DFT results

When triclinic Ba3As2O6 [P-1] is calculated with r2SCAN, the splitting of the top two valence bands is 0.06 eV.
When tetragonal NbRh8 [I4/mmm] is calculated with r2SCAN (remark: metallic, and in good metals electrons carry most of the heat), the B/G ratio is 1.82, the speed of longitudinal sound waves is 6.28 km s⁻¹, the speed of sound (transverse waves) is 3.53 km s⁻¹, the mean sound speed is 3.93 km s⁻¹, the TD is 485 K and the lower limit of lattice thermal conductivity is 1.3 W/(m·K).
When Cs2YInI6 [Fm-3m] is calculated with r2SCAN+rVV10, the energy above the convex hull is 54 meV/atom, the atomisation energy per atom is 3.18 eV per atom, the volumetric mass density is 4.19 g/cm3 and the E_form (SOC) is -1.432 eV per atom.
We ran r2SCAN shifted to the HSE06 gap+SOC on Tl2CdGeTe4 [I-42m] and found that its static refractive index n(0) is 3.55, its electronic contribution to the dielectric constant is 12.6, its refractive index at 589 nm is 3.89, its long-wavelength Δn is 0.093, its birefringence at a wavelength of 589 nm is 0.630 and its photon energy at which the direct absorption coefficient reaches 1 μm⁻¹ is 1.07 eV.
When cubic ZrNiCuGa [F-43m] is calculated with r2SCAN, the Ga 4s orbital occupancy per atom is 1.2, the DOS-weighted average of E − EF over occupied Ga 4s states is -7.30 eV, the Ga 4p orbital occupancy per atom is 2.7 and the DOS-weighted average of E − EF over occupied Ga 4p states is -3.20 eV.
We ran r2SCAN+rVV10 on orthorhombic thallium chloride (TlCl) [Cmcm] and found that its elastic stiffness C44 is 9.6 GPa, its elastic stiffness C55 is 22.7 GPa and its elastic stiffness C66 is 3.0 GPa.
When cubic Co3InB [Pm-3m] is calculated with r2SCAN, the density of states at the Fermi energy is 0.38 per eV per atom.
When cubic ZrAg2Zn [F-43m] is calculated with r2SCAN, the Zr 4d orbital occupancy per atom is 3.6, the DOS-weighted average of E − EF over occupied Zr 4d states is -1.88 eV, the Ag 4d orbital occupancy per atom is 9.8, the DOS-weighted average of E − EF over occupied Ag 4d states is -5.07 eV, the Zn 3d orbital occupancy per atom is 9.9 and the DOS-weighted average of E − EF over occupied Zn 3d states is -7.39 eV.
When cubic Cs2PoI6 [Fm-3m] is calculated with r2SCAN+rVV10, the mean Bader effective charge QB of Cs is 0.85 e, the mean Bader effective charge QB of Po is 1.17 e and the mean Bader effective charge QB of I is -0.48 e.
When Ag3F2 [I4/mmm] is calculated with r2SCAN, the ε1 at 633 nm is 3.6 and the imaginary part of the dielectric function at 633 nm is 0.50.
We ran r2SCAN on CrMn3Ge [Cm] and found that its density of states at the Fermi energy is 0.66 per eV per atom.
We ran r2SCAN on TiTaAu4 [P4/mmm] and found that its spontaneous magnetization is 0.12 T and its DOS spin polarization at EF is 1 %.